Within PBEsol (partly with r²SCAN force constants) + T-matrix, La on Si's site in 3C-SiC (F-43m) (neutral, 1 unpaired electron) (remark: not checked against measurements; leaves out scattering by the defect's spin or reorientation; from a small supercell, whose images affect the defect strongly; sensitive to a small gap between the defect's levels) is found to have a lowest resonant phonon-scattering frequency (sharp or broad, from the scattering phase shifts) of 1.7 THz.

Within HSE06 (partly with r²SCAN force constants) + T-matrix, Fe replacing Al in wurtzite aluminium nitride (#186) (neutral charge state, spin magnetic moment 5 μB) (remark: not checked against measurements; leaves out scattering by the defect's spin or reorientation) is found to have a lowest resonant phonon-scattering frequency (sharp or broad, from the scattering phase shifts) of 6.1 THz.

A Zn interstitial in C (carbon) (#227) (q = -1, 1 unpaired spin) was studied in PBEsol (partly with r²SCAN force constants) + T-matrix (remark: not checked against measurements; leaves out scattering by the defect's spin or reorientation; from a small supercell, whose images affect the defect strongly), where its lowest resonant phonon-scattering frequency (sharp or broad, from the scattering phase shifts) equals 6.8 THz.

Within r²SCAN + T-matrix, Zn on Si's site in diamond cubic Si (Fd-3m) (neutral, 2 unpaired electrons) (remark: not checked against measurements; leaves out scattering by the defect's spin or reorientation; rough, as its electronic state depends on the k-points; sensitive to a small gap between the defect's levels) is found to have a lowest resonant phonon-scattering frequency (sharp or broad, from the scattering phase shifts) of 2.9 THz.

Mg replacing Be in wurtzite beryllia (#186) (neutral charge state) was studied in r²SCAN + T-matrix (remark: not checked against measurements), where its lowest resonant phonon-scattering frequency (sharp or broad, from the scattering phase shifts) equals 6.7 THz.